Nb on Hf's site in a stack of amorphous HfO2 between TiN(001) electrodes with 5.2 more O per nm², 2.6 Å from the electrode's outer plane at interface 1, at a site bonded to 1 N + 7 O, 8.6×10¹³ per cm² by GGA-PBEsol (remark: one site in one model) -> defect-induced gain in Bader electrons of the electrode 0.30, Bader charge on Nb 2.69 e